Calculated properties

Calculations on B6As5Sb (Pm) with PBEsol yield a K0 of 133 GPa.
With r2SCAN+D3(BJ), we obtain for Zn3Sn2CuO6 (P4mm) a formation energy from the elements of -1.1 eV/atom.
With HSE06+BSE, we obtain for C2H6Hg (P21/c) (shear strain of +2.25% between the [001] and [010] directions) a lowest direct exciton binding energy of 1.332 eV, a first bright exciton energy EX of 4.538 eV and a refractive index at λ = 589 nm from the Bethe–Salpeter equation of 1.899.
Calculations on D03-ordered AlFe3 (+0.75% axial strain in the [110] direction) with PBEsol+SOC yield a DOS near EF (about ±0.2 eV) of 0.888 states/eV per atom, a max. atomic spin moment ms of 2.310 μ_B and a largest single-atom μ_orb (magnitude) of 0.061 μ_B. Experimentally, unstrained AlFe3 (D03, Fm-3m) has an ordered moment of 2.14 μB (for Fe, the other Fe site, not Fe1).
Calculations on GaCuY (C2/m) with HSE12s+SOC yield a calculated band-gap energy of 0.0 eV.
Calculations on Ge3Cl4Br2 (P-3m1) with LDA (VWN) yield an electron band mass of 0.50 mₑ.
Calculations on Pt2Mo2W (I4mm) with EAM (force field) (remark: doubtful: it relaxed to a cell whose proportions differ from the given one's by over 8%; without LO-TO splitting) yield a highest-frequency Γ mode without LO–TO splitting of 210 cm^-1.
Calculations on Pd6SbTe2 (I4mm) (-0.5% isotropic strain within the (001) plane) with r²SCAN yield a calculated band-gap energy of 0.0 eV.
Calculations on Cu6BiSbSe8 (Amm2) with PBEsol yield a calculated band-gap energy of 0.0 eV.
Calculations on Sn3Hf2S2Se8 (P3m1) (+4.5% isotropic strain within the (0001) plane) with HSE06+D3 yield a mean atomic volume of 27 Å3/atom.
Calculations on cubic perovskite PbBaO3 with PBEsol+U yield a calculated band-gap energy of 0.0 eV.
Calculations on PbInSb (P63mc) (+1.5% isotropic strain within the (0001) plane) with HSE06 yield a calculated band-gap energy of 0.0 eV.